Calculated properties

niobium monotelluride (P6̄m2, hexagonal); hybrid DFT (HSE06); calculated band gap 0.00 eV
RbInSnBr6 (P312); HSE03; calculated band gap 2.68 eV